Formula; Symmetry; Case; Functional; Remark; Result
NdP3O9; C2221; (001) surface, ending in half a plane of O over O and PO3, from the bulk band edges; r2SCAN; 4f levels left out; EA 1.38 eV
SrTi2O5; Cmcm, no. 63; (010) facet, 2 O termination above Sr; r2SCAN; -; isotropic surface stress f (tensile positive) 3.9 N/m